{"formula": "non-crystalline In-Zn oxide of metal composition In:Zn = 1:2", "case": "Zn atom (neighbours O at 1.95, 1.99 and 2.07 Å; H at 1.62 Å; nearest metal Zn at 2.95 Å; 1.62 Å from the defect) at an O vacancy holding two H (charge 0; as two H on metals; the missing O was bonded to 2 In and 2 Zn; nearest metals Zn at 1.9 Å, In at 2.4 Å, Zn at 2.6 Å, In at 2.8 Å and Zn at 3.0 Å)", "xc": "LAK on r2SCAN geometries", "remark": "such values missed their lab check; a learned potential made the glass", "electric quadrupole interaction constant C_Q(⁶⁷Zn) [MHz]": 19.0, "asymmetry parameter η of the electric field gradient tensor": 0.67}
{"formula": "non-crystalline Ga-Zn oxide of metal composition Ga:Zn = 1:2", "case": "Zn atom (bonded to 4 O; 2.29 Å from the defect) at interstitial H (charge -1; as H on metal; nearest metals Zn at 1.6 Å, Zn at 1.7 Å, Zn at 2.3 Å, Zn at 2.5 Å and Ga at 2.9 Å)", "xc": "HSE06 on r2SCAN geometries", "remark": "such values missed their lab check; a learned potential made the glass; usually not the lowest form at this charge", "electric quadrupole interaction constant C_Q(⁶⁷Zn) [MHz]": 11.1}
{"formula": "non-crystalline In-Zn oxide of metal composition In:Zn = 1:3", "case": "Zn atom (bonded to 5 O at 2.02 to 2.10 Å), defect-free quenched configuration #7", "xc": "LAK on r2SCAN geometries", "remark": "such values missed their lab check; a learned potential made the glass", "electric quadrupole interaction constant C_Q(⁶⁷Zn) [MHz]": 17.6}
{"formula": "non-crystalline Ga-Zn oxide of metal composition Ga:Zn = 1:5", "case": "Zn atom (bonded to 4 O; 3.82 Å from the defect) at interstitial H (charge +1; as a hydroxyl; nearest metals Zn at 2.3 Å, Zn at 2.3 Å, Zn at 2.5 Å, Zn at 2.6 Å and Zn at 2.6 Å)", "xc": "r2SCAN", "remark": "such values missed their lab check; a learned potential made the glass", "electric quadrupole interaction constant C_Q(⁶⁷Zn) [MHz]": 20.2, "asymmetry parameter η of the electric field gradient tensor": 0.74}
{"formula": "non-crystalline In-Zn oxide of metal composition In:Zn = 1:5", "case": "Zn atom (bonded to 5 O; to 4 O without the defect; 3.14 Å from the defect) at an O vacancy (charge +2; the missing O was bonded to 1 In and 2 Zn; nearest metals In at 2.1 Å, Zn at 2.3 Å, Zn at 2.4 Å, Zn at 3.1 Å and Zn at 3.1 Å)", "xc": "r2SCAN", "remark": "such values missed their lab check; a learned potential made the glass", "electric quadrupole interaction constant C_Q(⁶⁷Zn) [MHz]": 19.4, "asymmetry parameter η of the electric field gradient tensor": 0.67}
{"formula": "amorphous InGaZnO_x (In/Ga/Zn molar ratio 1/3/6)", "case": "Zn atom (bonded to 4 O; 3.73 Å from the defect) (the lower in coupling of 2 such) at an O vacancy (charge 0; the missing O was bonded to 1 In, 1 Ga and 2 Zn; nearest metals Zn at 1.6 Å, Zn at 1.7 Å, In at 2.2 Å, Ga at 2.4 Å and Zn at 2.8 Å)", "xc": "r2SCAN", "remark": "such values missed their lab check; a learned potential made the glass", "electric quadrupole interaction constant C_Q(⁶⁷Zn) [MHz]": 19.9, "asymmetry parameter η of the electric field gradient tensor": 0.48}
{"formula": "non-crystalline Ga-Zn oxide of metal composition Ga:Zn = 1:1", "case": "Zn atom (bonded to 4 O; 3.06 Å from the defect) at an O vacancy with one H 2.2 Å away (charge -1; as H on metal; the missing O was bonded to 1 Ga and 3 Zn; the metals nearest to the vacant site are Zn at 1.5 Å, Zn at 1.9 Å, Zn at 2.1 Å, Ga at 2.3 Å and Ga at 3.4 Å)", "xc": "r2SCAN", "remark": "such values missed their lab check; a learned potential made the glass; the structure isn't a minimum in HSE06; metals trap two of the electrons; the sign means little, as η is near 1", "electric quadrupole interaction constant C_Q(⁶⁷Zn) [MHz]": 21.2, "asymmetry parameter η of the electric field gradient tensor": 0.94}